DFT results

We ran PET-OMAD-S+D3(BJ) (machine-learned potential) on orthorhombic AgBiO2 [Pmc21, orthorhombic] ((001) biaxial strain, ε = +1%) (remark: doubtful: it relaxed to a cell whose proportions differ from the given one's by over 8%) and found that its energy relative to the unstrained cell is 0.953 meV/atom and its mean in-plane stress, positive in tension is 1.021 GPa.